Simulation summary

rhombohedral Dy2Hg3 (01-18) surface (#166) by r2SCAN meta-GGA => surface energy σ 0.95 J m-2